DFT results

r2SCAN+rVV10 run on BiScTe4Tl2 in P2/m, monoclinic finished: minimum scandium–tellurium bond distance d_min = 2.97 angstrom, minimum bismuth–tellurium bond distance d_min = 3.12 angstrom, minimum thallium–tellurium bond distance d_min = 3.34 angstrom
r2SCAN+U+rVV10 run on CoGaBrCl4 in P-1 finished: minimum gallium–chlorine bond distance d_min = 2.13 angstrom, minimum cobalt–chlorine bond distance d_min = 2.33 angstrom, minimum cobalt–bromine bond distance d_min = 2.41 angstrom
r2SCAN run on NV2 in Pbcn, orthorhombic finished: minimum vanadium–nitrogen bond distance d_min = 1.98 angstrom
r2SCAN run on O8Ti3Zn2 in C2/m, monoclinic finished: minimum titanium–oxygen bond distance d_min = 1.90 angstrom, minimum zinc–oxygen bond distance d_min = 1.95 angstrom
r2SCAN+rVV10 run on Na3Sr2YbBiAs2 in Amm2 finished: minimum sodium–arsenic bond distance d_min = 2.93 angstrom, minimum sodium–bismuth bond distance d_min = 3.02 angstrom, minimum ytterbium–arsenic bond distance d_min = 3.21 angstrom, minimum strontium–arsenic bond distance d_min = 3.32 angstrom
r2SCAN run on Si2Sr3Zn in P21/c, monoclinic finished: minimum zinc–silicon bond distance d_min = 2.27 angstrom, minimum strontium–silicon bond distance d_min = 3.12 angstrom, minimum strontium–zinc bond distance d_min = 3.23 angstrom
r2SCAN run on Ir8Ni in I4/mmm, tetragonal finished: Ir–Ir nearest-neighbor distance = 2.69 angstrom, minimum nickel–iridium bond distance d_min = 2.69 angstrom
r2SCAN+rVV10 run on TlYGeS4 in P21/m finished: minimum germanium–sulfur bond distance d_min = 2.18 angstrom, minimum yttrium–sulfur bond distance d_min = 2.75 angstrom, minimum thallium–sulfur bond distance d_min = 3.09 angstrom
r2SCAN run on Au5Cu6Ni in Cmmm, orthorhombic finished: minimum copper–gold bond distance d_min = 2.58 angstrom, minimum nickel–copper bond distance d_min = 2.59 angstrom
r2SCAN+U+rVV10 run on Br6KTi2 in C2/m, monoclinic finished: minimum titanium–bromine bond distance d_min = 2.61 angstrom, minimum potassium–bromine bond distance d_min = 3.20 angstrom
r2SCAN run on InPt2Sc6 in Immm, orthorhombic finished: minimum scandium–platinum bond distance d_min = 2.61 angstrom, minimum scandium–indium bond distance d_min = 2.98 angstrom
r2SCAN run on IrZr in Pm-3m, cubic finished: minimum zirconium–iridium bond distance d_min = 2.85 angstrom
r2SCAN run on Ga6PtRh5 in Immm, orthorhombic finished: minimum rhodium–gallium bond distance d_min = 2.59 angstrom, minimum platinum–gallium bond distance d_min = 2.66 angstrom
r2SCAN run on LiYP4O12 in C2/c finished: minimum phosphorus–oxygen bond distance d_min = 1.49 angstrom, minimum lithium–oxygen bond distance d_min = 1.96 angstrom, minimum yttrium–oxygen bond distance d_min = 2.28 angstrom
r2SCAN run on CoTi3Zn in P21/m, monoclinic finished: minimum titanium–cobalt bond distance d_min = 2.40 angstrom, minimum titanium–zinc bond distance d_min = 2.69 angstrom
r2SCAN+U+rVV10 run on Br6RbTlW in P-31c, trigonal finished: minimum tungsten–bromine bond distance d_min = 2.56 angstrom, minimum thallium–bromine bond distance d_min = 3.29 angstrom, minimum rubidium–bromine bond distance d_min = 3.37 angstrom
r2SCAN run on Y3Ir2AuIn3 in P-62m finished: minimum gold–indium bond distance d_min = 2.82 angstrom, minimum iridium–indium bond distance d_min = 2.83 angstrom, minimum yttrium–iridium bond distance d_min = 3.01 angstrom
r2SCAN run on Sc2Sn in Pnma finished: minimum scandium–tin bond distance d_min = 2.97 angstrom
r2SCAN run on SbTa2Ti in P42/mmc, tetragonal finished: Ti–Ti nearest-neighbor distance = 2.59 angstrom, Ta–Ta nearest-neighbor distance = 2.64 angstrom, minimum tantalum–antimony bond distance d_min = 2.91 angstrom
r2SCAN run on Nb6PtRu in Pm-3, cubic finished: Nb–Nb nearest-neighbor distance = 2.56 angstrom, minimum niobium–ruthenium bond distance d_min = 2.88 angstrom, minimum niobium–platinum bond distance d_min = 2.89 angstrom
r2SCAN+rVV10 run on Rb3S4Ta in Pnma, orthorhombic finished: minimum tantalum–sulfur bond distance d_min = 2.27 angstrom, minimum rubidium–sulfur bond distance d_min = 3.25 angstrom
r2SCAN run on Ge4Ni15Ta in P4/mmm, tetragonal finished: minimum nickel–germanium bond distance d_min = 2.47 angstrom, Ni–Ni nearest-neighbor distance = 2.50 angstrom, minimum tantalum–nickel bond distance d_min = 2.52 angstrom
r2SCAN+rVV10 run on Cd3Cl7Tl in C2/m, monoclinic finished: minimum cadmium–chlorine bond distance d_min = 2.54 angstrom, minimum thallium–chlorine bond distance d_min = 3.25 angstrom
r2SCAN run on AgAuBaSn2 in I-4m2, tetragonal finished: minimum silver–tin bond distance d_min = 2.80 angstrom, minimum gold–tin bond distance d_min = 2.80 angstrom, minimum barium–tin bond distance d_min = 3.73 angstrom